Q: What does PBEsol give for SrGa₈ intermetallic (I4/mmm)?
A: The net spin moment is 0.0 μB per atom.

Q: What does r2SCAN+rVV10 give for potassium barium niobium sulfide (KBa₄Nb₃S₁₂) (P-1)?
A: The mass density is 3.35 g/cm³ and the cohesive energy is 5.07 eV per atom.